First-principles data

* K2MnNp2Se6 (space group C2/m): r2SCAN+rVV10 dNN(Mn–Se) 2.76 Å, dNN(Np–Se) 2.83 Å, dNN(K–Se) 3.28 Å